Simulation summary

We ran DFT-LDA on Al1 Cs1 O4 Si1 (P1) and found that its energy difference ΔE with respect to the Pna21 ordered configuration is 56.63 meV/atom.